Simulation summary

## β-gallium sesquioxide (space group C2/m), Gd atom occupying a Ga lattice site, 1 × 10²⁰ charge-neutral defects per cm³ on octahedral gallium sites, mean over crystal directions
PBEsol (partly with r2SCAN force constants) + T-matrix and Boltzmann transport results
remark: the same calculation in r2SCAN missed its lab check
κ_lat(200 K): 17.9 W/(m·K)
κ_lat(400 K): 9.44 W/(m·K)
κ_lat(600 K): 6.56 W/(m·K)

## Al(C2H5)Cl2 surface species on a Ni2Al3(10-11) slab with aluminum termination
RPBE//rev-vdW-DF2 results
remark: the same calculation in rev-vdW-DF2 missed its lab check
adsorbate binding energy (negative = attractive): -1.58 eV
ΔE_form (ref. Al(s), CH4(g), HCl(g), H2(g)): -2.08 eV

## elementary step (CH3)2NNH2* → CH3N(CH2)NH2* + H* over Ru(0001) in the presence of 1.3 adsorbed PhEt molecules per nm², 1.59 nm² cell, PhEt: ethylbenzene
harmonic transition-state theory on RPBE//rev-vdW-DF2 results
remark: may be too fast, as any rise to the separated fragments isn't counted
log10(k_1/s⁻¹), forward step, T = 200 °C: 1.0
log10(k_1/s⁻¹), forward step, T = 300 °C: 3.0
log10(k_1/s⁻¹), forward step, T = 400 °C: 4.5

## bare GaAs(110) surface, reaction Bi(CH3)3(g) → Bi(CH3)2* + CH3* (dissociative adsorption; Bi(CH3)2 goes to the As atom and CH3 to the Ga atom) at two bonded surface atoms (bare Ga and bare As), 1.35 nm² supercell
rev-vdW-DF2//r2SCAN+rVV10 results
remark: not checked against measurements
E_ads before reaction (negative = bound): -0.72 eV
energy of reaction, from isolated reactants to product: -1.36 eV

## the aqueous cleavage of the Ti-O bond of Ti(OH)3-OTi(OH)3 (a cluster model of TiO2) by OH⁻, 4 further explicit waters, etchant at 1 mol/L, hydrolysis
LC-ωPBE-D3(BJ)/SMD//B3LYP-D4 results
remark: this method missed its lab check; includes the metal's uptake of water; the metal may hold too few waters; forms with a further bridge, which can be much lower, were left out
free energy of the pre-reaction complex with respect to the isolated reactants at 25 °C: -43.7 kJ/mol
relative Gibbs free energy of the Ti–O cleavage TS at 25 °C (separated reactants = 0): -5.7 kJ/mol
ΔG(separated reactants → product complex) at 25 °C: -15.1 kJ/mol

## protonolysis reaction PtF6 + (CH3)2NNH2 → Pt(CH3N(CH3)NH)F5 + HF in the gas phase
transition-state theory with Eckart tunneling on r2SCAN-D4//ωB97X-D3(BJ) results
remark: the same calculation in ωB97M-V missed its lab check on rates; in ωB97M-V at 300 °C it's limited by collisions, so only an upper bound; one step's saddle wasn't found in DFT; needs a change of spin, so may be far slower; overstated, as the saddle lies below the reactants; a path in another spin may be far faster; strong spin-orbit coupling is left out
log10 k (k in cm³ molecule⁻¹ s⁻¹, 100 °C, singlet path, high-pressure limit): -9.5
log10 k (k in cm³ molecule⁻¹ s⁻¹, 200 °C, singlet path, high-pressure limit): -9.5
log10 k (k in cm³ molecule⁻¹ s⁻¹, 300 °C, singlet path, high-pressure limit): -9.4
log10 k (k in cm³ molecule⁻¹ s⁻¹, 400 °C, singlet path, high-pressure limit): -9.4

## non-crystalline In-Zn oxide of metal composition In:Zn = 1:2, O atom (bonded to 2 In and 2 Zn; 3.46 Å from the defect) at interstitial H (charge +1; as a hydroxyl; nearest metals Zn at 2.3 Å, Zn at 2.4 Å, Zn at 2.6 Å, Zn at 2.6 Å and Zn at 2.6 Å)
r2SCAN meta-GGA results
remark: not checked against measurements; a learned potential made the glass; without the cell's charged background, about 0.2 eV higher per unit of positive charge; with the core hole its sign may differ
initial-state O 1s core-level binding energy shift relative to the O average in the defect-free film: 0.05 eV
defect-induced initial-state shift in the O 1s binding energy of the same atom: 0.01 eV

## OH-functionalized amorphous SiO2 (4.1 groups/nm²), reaction O-H* + O-SnMe3* → (O)2SnMe2* + CH4 (later ligand exchange; following O-H* + SnMe4 → O-SnMe3* + CH4; the grafted Sn is bonded to one O of the surface), cell area 1.45 nm²
r2SCAN+rVV10 results
remark: may be largely strain; one patch of a glass that a learned potential made
post-reaction bond distance R(Sn-O) of the newly formed bond: 1.99 angstrom